DFT results

1. CaGa2AsPO7 (space group R3): HSE06 hybrid DFT enthalpy of mixing ΔH_mix from the R32 end members CaGa2As2O7 and CaGa2P2O7 0.678 meV/atom